Calculated properties

compound, case, theory, remark, result
amorphous HfSiO4, "reaction Hf-O + H2 → Hf-H + H-O of one molecule with one Hf-O bond, at one 2.24 Å bond picked as typical, with the attacked Hf bonded to 6 O, and the leaving O to 1 Si and 2 Hf at angles of 104° and 127° to the bond, in the product", r2SCAN+rVV10, a learned potential made the glass; other bonds change too; the attacked bond doesn't fully break, distance from the attacked Hf to the leaving O 2.58 Å; distance from the attacked Hf to the molecule's attacking H 2.03 Å; distance from the molecule's attacking H to the transferred H 2.60 Å; distance from the leaving O to the transferred H 0.98 Å
amorphous Hf2Si2O5N2, "reaction Hf-O + HF → Hf-F + H-O of one molecule with one Hf-O bond, at one 2.04 Å bond picked for a low transition state, with the attacked Hf bonded to 2 N and 3 O, and the leaving O to 3 Hf at angles of 100° and 143° to the bond, at the transition state", r2SCAN+rVV10, a learned potential made the glass; the attacked bond doesn't fully break, distance from the attacked Hf to the leaving O 2.11 Å; distance from the attacked Hf to the molecule's F 2.37 Å; distance from the molecule's F to the transferred H 0.99 Å; distance from the leaving O to the transferred H 1.63 Å